Zn4MgHf in F-43m, superlattice, 1/1 stacking | r2SCAN meta-GGA | theoretical band gap E_g: 0.0 eV